{"compound": "solid C10H36N10Si2 (SMILES CN(C)N[SiH](NN(C)C)N(N(C)C)[SiH](NN(C)C)NN(C)C)", "system": "molecular crystal, space group P-1, 4 formula units per primitive cell", "method": "rev-vdW-DF2", "average Si–N bond length [angstrom]": 1.732, "smallest intermolecular N–H separation [angstrom]": 2.16, "smallest intermolecular C–H separation [angstrom]": 2.60, "shortest nonbonded H...H distance between molecules [angstrom]": 2.17}
{"compound": "solid C14H36N8Si (SMILES CN(C)C(=N[Si](N=C(N(C)C)N(C)C)(N(C)C)N(C)C)N(C)C)", "system": "molecular crystal, space group P21/c, 4 formula units per primitive cell, hypothetical packing copied from the Ge analogue", "method": "rev-vdW-DF2", "average Si–N bond length [angstrom]": 1.731, "smallest intermolecular N–H separation [angstrom]": 2.53, "shortest nonbonded H...H distance between molecules [angstrom]": 2.07, "smallest intermolecular C–H separation [angstrom]": 2.65}